First-principles data

At the PBEsol ΔSCF on r2SCAN+rVV10 geometries level, a C atom (in a molecule with no bond to the surface; bonded to 2 H and 2 C; one of 2 alike) of intact adsorbed (benzene)(1,3-cyclohexadiene)ruthenium on (101) surface of α-cristobalite SiO2 with a single-silanol density of 4.9 nm⁻² (adsorbate coverage of 0.61 per nm²) (remark: its lab check passed, but had no case like this) shows an E_B(C 1s) (adsorbate-free surface E_vac = 0, calibrated to one experimental line) of 290.07 eV.